Within scalar-relativistic r2SCAN, the helium–sodium neutral-atom pair in isolation (lowest-lying state found, central collision (b = 0), energy in the centre-of-mass frame) (remark: not checked against measurements) is found to have a turning-point distance for a collision energy of 1000 eV of 0.1461 Å and a turning-point distance for a collision energy of 3000 eV of 0.0699 Å.
the carbon–thallium neutral-atom pair in isolation (lowest-lying state found, central collision (b = 0), energy in the centre-of-mass frame) was studied in scalar-relativistic LDA (remark: not checked against measurements), where its turning-point distance for a collision energy of 300 eV equals 0.669 Å, its turning-point distance for a collision energy of 1000 eV equals 0.4602 Å and its turning-point distance for a collision energy of 3000 eV equals 0.3049 Å.
Within scalar-relativistic MP2, the fluorine–sodium neutral-atom pair in isolation (lowest-lying state found, central collision (b = 0), energy in the centre-of-mass frame) (remark: not checked against measurements) is found to have a turning-point distance for a collision energy of 1 eV of 1.336 Å, a turning-point distance for a collision energy of 3 eV of 1.286 Å, a turning-point distance for a collision energy of 10 eV of 1.168 Å, a turning-point distance for a collision energy of 30 eV of 0.981 Å, a turning-point distance for a collision energy of 100 eV of 0.674 Å and a turning-point distance for a collision energy of 300 eV of 0.4782 Å.
the nickel–bromine neutral-atom pair in isolation (lowest-lying state found, central collision (b = 0), energy in the centre-of-mass frame) was studied in scalar-relativistic PBE0 (remark: not checked against measurements), where its turning-point distance for a collision energy of 1 eV equals 1.650 Å, its turning-point distance for a collision energy of 3 eV equals 1.581 Å, its turning-point distance for a collision energy of 10 eV equals 1.435 Å, its turning-point distance for a collision energy of 30 eV equals 1.240 Å, its turning-point distance for a collision energy of 100 eV equals 0.999 Å and its turning-point distance for a collision energy of 300 eV equals 0.795 Å.
the gallium–silver neutral-atom pair in isolation (lowest-lying state found, central collision (b = 0), energy in the centre-of-mass frame) was studied in scalar-relativistic Hartree-Fock (remark: not checked against measurements), where its turning-point distance for a collision energy of 1 eV equals 2.081 Å, its turning-point distance for a collision energy of 3 eV equals 1.891 Å, its turning-point distance for a collision energy of 10 eV equals 1.623 Å, its turning-point distance for a collision energy of 30 eV equals 1.375 Å, its turning-point distance for a collision energy of 100 eV equals 1.113 Å and its turning-point distance for a collision energy of 300 eV equals 0.869 Å.
Within scalar-relativistic r2SCAN, the lithium–chlorine neutral-atom pair in isolation (lowest-lying state found, central collision (b = 0), energy in the centre-of-mass frame) (remark: not checked against measurements) is found to have a turning-point distance for a collision energy of 1 eV of 1.349 Å, a turning-point distance for a collision energy of 3 eV of 1.285 Å, a turning-point distance for a collision energy of 10 eV of 1.134 Å, a turning-point distance for a collision energy of 30 eV of 0.894 Å, a turning-point distance for a collision energy of 100 eV of 0.595 Å and a turning-point distance for a collision energy of 300 eV of 0.4034 Å.
the calcium–lutetium neutral-atom pair in isolation (lowest-lying state found, central collision (b = 0), energy in the centre-of-mass frame) was studied in scalar-relativistic LDA (remark: not checked against measurements), where its turning-point distance for a collision energy of 1 eV equals 2.224 Å, its turning-point distance for a collision energy of 3 eV equals 1.963 Å, its turning-point distance for a collision energy of 10 eV equals 1.647 Å, its turning-point distance for a collision energy of 30 eV equals 1.365 Å, its turning-point distance for a collision energy of 100 eV equals 1.069 Å and its turning-point distance for a collision energy of 300 eV equals 0.831 Å.
an isolated pair of neutral Be and O atoms (lowest electronic state found, head-on collision, by centre-of-mass energy) was studied in scalar-relativistic r2SCAN (remark: not checked against measurements), where its turning-point distance for a collision energy of 1 eV equals 0.987 Å, its turning-point distance for a collision energy of 3 eV equals 0.950 Å, its turning-point distance for a collision energy of 10 eV equals 0.862 Å, its turning-point distance for a collision energy of 30 eV equals 0.724 Å, its turning-point distance for a collision energy of 100 eV equals 0.500 Å and its turning-point distance for a collision energy of 300 eV equals 0.3168 Å.
an isolated pair of neutral Al and Sr atoms (lowest electronic state found, head-on collision, by centre-of-mass energy) was studied in scalar-relativistic CCSD(T) (remark: not checked against measurements), where its turning-point distance for a collision energy of 1 eV equals 2.432 Å, its turning-point distance for a collision energy of 3 eV equals 2.119 Å, its turning-point distance for a collision energy of 10 eV equals 1.710 Å, its turning-point distance for a collision energy of 30 eV equals 1.362 Å, its turning-point distance for a collision energy of 100 eV equals 1.025 Å and its turning-point distance for a collision energy of 300 eV equals 0.734 Å.
Within scalar-relativistic PBE0, an isolated pair of neutral Mn and Ni atoms (lowest electronic state found, head-on collision, by centre-of-mass energy) (remark: not checked against measurements) is found to have a turning-point distance for a collision energy of 1000 eV of 0.518 Å and a turning-point distance for a collision energy of 3000 eV of 0.3647 Å.
Within scalar-relativistic PBE0, the magnesium–nickel neutral-atom pair in isolation (lowest-lying state found, central collision (b = 0), energy in the centre-of-mass frame) (remark: not checked against measurements) is found to have a turning-point distance for a collision energy of 1 eV of 1.817 Å, a turning-point distance for a collision energy of 3 eV of 1.635 Å, a turning-point distance for a collision energy of 10 eV of 1.358 Å, a turning-point distance for a collision energy of 30 eV of 1.111 Å, a turning-point distance for a collision energy of 100 eV of 0.868 Å and a turning-point distance for a collision energy of 300 eV of 0.647 Å.
an isolated pair of neutral In and Lu atoms (lowest electronic state found, head-on collision, by centre-of-mass energy) was studied in scalar-relativistic LDA (remark: not checked against measurements), where its turning-point distance for a collision energy of 1000 eV equals 0.726 Å and its turning-point distance for a collision energy of 3000 eV equals 0.535 Å.
Within scalar-relativistic ωB97M-V, a free pair of neutral lanthanum atoms (lowest-lying state found, central collision (b = 0), energy in the centre-of-mass frame) (remark: not checked against measurements) is found to have a turning-point distance for a collision energy of 1 eV of 2.136 Å, a turning-point distance for a collision energy of 3 eV of 2.054 Å, a turning-point distance for a collision energy of 10 eV of 1.878 Å, a turning-point distance for a collision energy of 30 eV of 1.640 Å, a turning-point distance for a collision energy of 100 eV of 1.332 Å and a turning-point distance for a collision energy of 300 eV of 1.024 Å.
Within scalar-relativistic ωB97M-V, the carbon–chromium neutral-atom pair in isolation (lowest-lying state found, central collision (b = 0), energy in the centre-of-mass frame) (remark: not checked against measurements) is found to have a turning-point distance for a collision energy of 1 eV of 1.226 Å, a turning-point distance for a collision energy of 3 eV of 1.169 Å, a turning-point distance for a collision energy of 10 eV of 1.050 Å, a turning-point distance for a collision energy of 30 eV of 0.894 Å, a turning-point distance for a collision energy of 100 eV of 0.703 Å and a turning-point distance for a collision energy of 300 eV of 0.522 Å.
an isolated pair of neutral K and Rh atoms (lowest electronic state found, head-on collision, by centre-of-mass energy) was studied in scalar-relativistic ωB97M-V (remark: not checked against measurements), where its turning-point distance for a collision energy of 1 eV equals 1.811 Å, its turning-point distance for a collision energy of 3 eV equals 1.685 Å, its turning-point distance for a collision energy of 10 eV equals 1.498 Å, its turning-point distance for a collision energy of 30 eV equals 1.283 Å, its turning-point distance for a collision energy of 100 eV equals 1.023 Å and its turning-point distance for a collision energy of 300 eV equals 0.803 Å.
the chromium–thallium neutral-atom pair in isolation (lowest-lying state found, central collision (b = 0), energy in the centre-of-mass frame) was studied in scalar-relativistic LDA (remark: not checked against measurements), where its turning-point distance for a collision energy of 300 eV equals 0.883 Å, its turning-point distance for a collision energy of 1000 eV equals 0.652 Å and its turning-point distance for a collision energy of 3000 eV equals 0.470 Å.